r2SCAN run on Ta2Ge [I4/mcm] finished: K0 = 215 GPa
r2SCAN run on AlBN2 [P-4m2], under biaxial strain of +0.75% in the (110) plane finished: lattice strain perpendicular to the (110) planes = -0.671 %
DD-r²SCANH run on K2MgZnSTe2 [Cm] finished: calculated band-gap energy = 3.84 eV
PET-OMat-S (machine-learned potential) run on Nb2Mo4IrPt [Pmmm] finished: average volume per atom = 16.2 Å³ per atom
HLE17 run on SrYF5 [P-1] finished: calculated band-gap energy = 7.18 eV
DSH run on HfTi2SiO8 [Imm2] finished: calculated smallest valence-to-conduction band gap at the same k-point = 4.194 eV
HSE06 run on HfZrV2Ge2 [I4mm], fixed HfZrNb2Ge2 cell finished: lowest Γ-point phonon frequency excluding acoustic modes (imaginary reported as negative) = 98.84 cm⁻¹
PBEsol+DMFT run on Sc2PdAg [Fm-3m] finished: maximum long-time d-shell magnetic moment in the paramagnetic phase = 0.016 Bohr magnetons, max. instantaneous d moment = 0.740 Bohr magnetons, quasiparticle mass enhancement 1/Z = 1.004